DFT results

Ag2CdGeSeS3 (Cm)
functional: DFT-HSE06
remark: doubtful: it includes the strain energy of another functional's geometry
energy of formation: -0.42 eV/atom

Al5P2As3 (I-4m2)
functional: PBE0
calculated band gap: 2.77 eV